Calculated properties

formula	space group	functional	remark	formation energy per atom [eV/atom]
PtTa	Cmcm	optB86b-vdW	doubtful: it includes the strain energy of another functional's geometry	-0.55